Simulation summary

Task: estimate the DFT (r2SCAN) result for the (010) surface of NaSc(HPO4)2 (#9) (top layer HO, then 2 O, O, H, half a layer of P, PO, O and HO).
Answer: surface energy 0.63 J/m²